formula, system, theory, remark, result
bare m-HfO2(-111) surface, "one impact of a neutral 25 eV Cl atom, incident along the normal, aimed at a point 0.1 Å from the highest Hf atom, on a line that passes 1.69 Å from O at the top and 0.10 Å from Hf 0.9 Å below the top, slab at 0 K", r²SCAN, "not checked against measurements; one trajectory, not a mean; too near zero to tell its sign", reaction energy for initial slab + free projectile → relaxed slab + outgoing species at rest 0.11 eV
"bare Si(100), with buckled dimers (p(2×2))", "one impact of a neutral 25 eV Cl atom, incident along the normal, aimed at a point 0.1 Å from the highest Si atom, on a line that passes 0.10 Å from Si at the top and 1.82 Å from Si 1.4 Å below the top, slab at 0 K", r2SCAN+rVV10 on r2SCAN geometries, "not checked against measurements; one trajectory, not a mean", "lasting energy change (of the relaxed slab holding the Cl and whatever left it, at rest, over the untouched slab and the free projectile) 3.47 eV"
uncovered W(100) substrate, "one impact of a neutral 15 eV He atom, incident along the normal, on a line that passes 1.18 Å from W at the top and 1.37 Å from W 1.5 Å below the top, slab at 0 K", PBEsol on r2SCAN geometries, "not checked against measurements; one trajectory, not a mean", "lasting energy change (of the relaxed slab holding the He and whatever left it, at rest, over the untouched slab and the free projectile) 5.23 eV"
uncovered Cu(111) substrate, "one impact of a neutral 50 eV Ar atom, 0° off normal, aimed 0.1 Å from the uppermost Cu, initial line of flight 0.10 Å from top Cu and 1.36 Å from Cu at depth 2.1 Å, T_sub = 0 K", r2SCAN+rVV10 on r2SCAN geometries, "not checked against measurements; a longer run might end differently; one trajectory, not a mean; too near zero to tell its sign", reaction energy for initial slab + free projectile → relaxed slab + outgoing species at rest 0.07 eV
"Si0.5Ge0.5(100)-(2×1), with one Cl on each dimer atom", "one impact of a neutral 25 eV Ar atom, incident along the normal, aimed at a point 0.1 Å from the highest atom, which is Cl, on a line that passes 0.10 Å from Cl 2.0 Å above the top and 0.75 Å from Ge at the top, slab at 0 K", r2SCAN+rVV10 on r2SCAN geometries, "not checked against measurements; one trajectory, not a mean", reaction energy for initial slab + free projectile → relaxed slab + outgoing species at rest 6.20 eV
amorphous Si3N4 bearing fluorine and NH in a rearranged geometry, "one impact of a neutral 50 eV Ar atom, incident along the normal, on a line that passes 1.77 Å from H 0.7 Å above the top and 1.30 Å from N at the top, slab at 0 K", r2SCAN+rVV10 on r2SCAN geometries, "not checked against measurements; a longer run might end differently; one trajectory, not a mean; a learned potential made the glass", reaction energy for initial slab + free projectile → relaxed slab + outgoing species at rest 6.62 eV
free monolayer of h-BN, "one impact of a neutral 75 eV Ar atom, incident along the normal, aimed at a point 0.1 Å from the highest B atom, on a line that passes 0.10 Å from B at the top and 1.38 Å from N at the top, slab at 0 K", PBEsol on r2SCAN geometries, "not checked against measurements; one trajectory, not a mean", reaction energy for initial slab + free projectile → relaxed slab + outgoing species at rest 16.98 eV
rearranged form of amorphous SiO2 with F, "one impact of a neutral 5 eV F atom, incident along the normal, aimed at a point 0.1 Å from the highest Si atom, on a line that passes 0.89 Å from F 0.8 Å above the top and 0.10 Å from Si 0.4 Å below the top, slab at 0 K", r²SCAN, "not checked against measurements; one trajectory, not a mean; a learned potential made the glass", "lasting energy change (of the relaxed slab holding the F and whatever left it, at rest, over the untouched slab and the free projectile) -1.25 eV"
ML MoS2, "one impact of a neutral 50 eV Ar atom, incident along the normal, aimed at a point 0.1 Å from the highest atom, which is S, on a line that passes 0.10 Å from S at the top and 1.73 Å from Mo 1.6 Å below the top, slab at 0 K", RPBE on r2SCAN geometries, "not checked against measurements; one trajectory, not a mean", reaction energy for initial slab + free projectile → relaxed slab + outgoing species at rest 5.08 eV